Computed values

Compound & Space group & Method & Remark & Formation energy from the elements [eV atom⁻¹] \\
\hline
rhombohedral ordered HfTa0.5Nb1.5N3 & #155 & r²SCAN-L & doubtful: it includes the strain energy of another functional's geometry & -1.43 \\